{"formula": "Se", "sg": "P21", "xc": "r2SCAN+D3(BJ)", "remark": "doubtful", "hole mass (harmonic mean over directions) [m_e]": 0.426, "experiment": "Se (trigonal, P3121): hole mass 1.4 m_e (density-of-states)"}
{"formula": "Bi2In2Se3Te3", "sg": "R3m", "xc": "r2SCAN+rVV10", "hole mass (harmonic mean over directions) [m_e]": 0.602}
{"formula": "ScOF", "sg": "Pmmn", "xc": "r2SCAN+D3(BJ)", "remark": "doubtful", "hole mass (harmonic mean over directions) [m_e]": 1.452}
{"formula": "Mg4Zn3CdS8", "sg": "C2", "xc": "DFT (PBEsol)", "hole mass (harmonic mean over directions) [m_e]": 0.514}
{"formula": "cubic Hf3N4", "sg": "I-43d", "case": "+2.4% uniaxial strain along [111]", "xc": "r2SCAN meta-GGA", "hole mass (harmonic mean over directions) [m_e]": 0.569, "energy relative to the unstrained cell [meV/atom]": 4.579, "uniaxial stress, positive in tension [GPa]": 5.323}
{"formula": "Ga4Al3Sb3As4", "sg": "Imm2", "xc": "r2SCAN meta-GGA", "hole mass (harmonic mean over directions) [m_e]": 0.151}
{"formula": "HgO", "sg": "P3221", "case": "-1% uniaxial strain along [11-20]", "xc": "DFT-LDA", "remark": "doubtful", "hole mass (harmonic mean over directions) [m_e]": 1.772}
{"formula": "C2H7N3O2", "sg": "P-1", "xc": "rVV10", "remark": "doubtful", "hole mass (harmonic mean over directions) [m_e]": 3.929}
{"formula": "Cd2Mg6S5Te3", "sg": "P3m1", "case": "biaxial ε∥ = -0.5%, (0001) plane", "xc": "DFT (PBEsol)", "hole mass (harmonic mean over directions) [m_e]": 0.324, "energy relative to the unstrained cell [meV/atom]": 0.389, "mean in-plane stress, positive in tension [GPa]": -0.410}
{"formula": "SrAsH", "sg": "R3m", "case": "+1.5% biaxial strain in the (0001) plane", "xc": "DFT (PBEsol)", "hole mass (harmonic mean over directions) [m_e]": 0.227, "median energy of the optical transitions [eV]": 3.613, "energy relative to the unstrained cell [meV/atom]": 2.078, "mean in-plane stress, positive in tension [GPa]": 1.057}
{"formula": "C18H18Cl2N2O2", "sg": "P-1", "xc": "HSE06+D3(BJ)", "remark": "doubtful", "hole mass (harmonic mean over directions) [m_e]": 3.058}
{"formula": "C14H8O2", "sg": "P21/c", "case": "at 1.5 GPa", "xc": "rev-vdW-DF2", "remark": "doubtful", "hole mass (harmonic mean over directions) [m_e]": 5.124}
{"formula": "Mg2CdHgTe4", "sg": "I-4", "case": "+3% biaxial strain parallel to (001), zero out-of-plane strain", "xc": "WC", "hole mass (harmonic mean over directions) [m_e]": 0.245}
{"formula": "Al3GaSe6", "sg": "Cm", "case": "-1.5% biaxial strain in the (001) plane", "xc": "DFT-LDA", "hole mass (harmonic mean over directions) [m_e]": 0.456}
{"formula": "Ba2GeSe2S2", "sg": "P21/m", "case": "same cell size and shape as Ba2SiSe2S2", "xc": "DFT (PBEsol)", "remark": "doubtful", "hole mass (harmonic mean over directions) [m_e]": 0.336}
{"formula": "MgSn5O6", "sg": "P4mm", "case": "biaxial ε∥ = -1%, (001) plane", "xc": "r2SCAN+D3(BJ)", "hole mass (harmonic mean over directions) [m_e]": 1.226, "energy relative to the unstrained cell [meV/atom]": 2.338, "mean in-plane stress, positive in tension [GPa]": -2.010}